Task: estimate the GGA-PBEsol result for the (110) surface of Mn3Co5Ni2 (space group P4/mmm) (3.4 Å film) (remark: not the ground state).
Answer: magnetization M 2.14 μ_B/atom

Task: estimate the HSE result for a neutral vacancy on the lanthanum sublattice (VLa) in LaScSn₆ (space group P4/mmm) (supercell size: 32 atoms, reference: pure elements) (remark: doubtful: it includes the strain energy of another functional's geometry).
Answer: formation energy 2.57 eV

Q: What does HSE12s+SOC give for a zinc dopant on an iridium site (ZnIr) in MoIr₃ (space group P6₃/mmc) (1 in every 18 substituted)?
A: The density of states within about 0.4 eV of the Fermi energy is 0.521 states/eV per atom.

Task: estimate the HSE result for La₄Ti₂Zn₂BiAs₃O₄ (space group Fmm2) (remark: doubtful: it includes the strain energy of another functional's geometry).
Answer: enthalpy of formation -1.96 eV/atom

Q: What does r²SCAN give for a copper dopant on a gold site (CuAu) in Be₁₂Au (space group I4/mmm) (1 in every 4 substituted)?
A: The substitution energy is 0.26 eV.

Q: What does MACE-MPA-0 (machine-learned potential) give for a tantalum dopant on an aluminum site (TaAl) (6-fold site) in Pt₂Al₃ (space group P3̄m1) (1 in every 18 substituted)?
A: The substitution energy is 2.01 eV.

Task: estimate the HSE result for CsIBr₂ (space group R3̄m).
Answer: calculated minimum direct band gap 3.321 eV

Q: What does HSE give for Bi substituting for Sb in Mg3Pd4Sb (space group R-3m) (1 in 4)?
A: The substitution energy is 0.71 eV.

Q: What does GGA-PBEsol give for HfZrNi12Sb2 (space group I4/mmm)?
A: The enthalpy of formation is -0.35 eV/atom.

In experiments on undoped CdS (zincblende, F-43m), the band gap is 2.4 eV (300 K, direct).
Task: estimate the optB86b-vdW result for a tellurium dopant on a sulfur site (TeS) in zinc-blende CdS (space group F4̄3m) (1 in every 16 substituted).
Answer: calculated widest band gap in the vicinity of the Fermi level 0.881 eV and calculated energy gap between occupied and unoccupied states 0.881 eV

Q: What does rVV10 give for PtNiS₄ (space group P1̄)?
A: The volume is 17.7 A^3/atom.

Task: estimate the HSE result for a (010)-oriented CaMnF₆ surface (space group C2/m) (thickness t = 11.4 Å).
Answer: calculated energy band gap 4.19 eV

Q: What does r²SCAN give for a zinc dopant on a silver site (ZnAg) (site 3 of 3) in Ba₆Ag₅Ga (space group C2/m) (1 in every 10 substituted)?
A: The density of states within about 0.4 eV of the Fermi energy is 0.763 states/eV per atom.

Q: What does LDA give for a (110)-oriented ZrTi₂Fe₃ surface (space group P4/mmm) (thickness t = 8.4 Å)?
A: The calculated energy band gap is 0.00 eV.

Task: estimate the GGA-PBEsol result for MgSnO3 (space group Cmcm).
Answer: enthalpy of formation -2.07 eV/atom

Task: estimate the GGA-PBEsol result for Cu₃BiTe₄ (space group Fmm2).
Answer: volume 27.9 A^3/atom